Simulation summary

With revTPSS, we obtain for a neutral Ge vacancy in hexagonal titanium palladium germanide TiPdGe (P6̄m2) (36 atoms per supercell) an average DOS within approximately ±0.4 eV of the Fermi level of 0.703 states/eV per atom.